compound & symmetry & case & functional & remark & isotropic component of the aluminum-27 hyperfine interaction [MHz] & ²⁷Al dipolar hyperfine coupling b (A∥ = a_iso + 2b) [MHz] \\
\hline
wurtzite AlN & P6_3mc & defect pair of Zn substituting for Al and an Al-site vacancy, charge -1, spin 3/2, about Cs symmetry, nucleus: Al with 4 N at 1.83 to 1.90 Å, 3.86 Å from the atom with the most spin, mean of 2 alike & DD-PBE0 on HSE06 geometries & the isotropic part lacks core polarization & -7.68 & 0.43 \\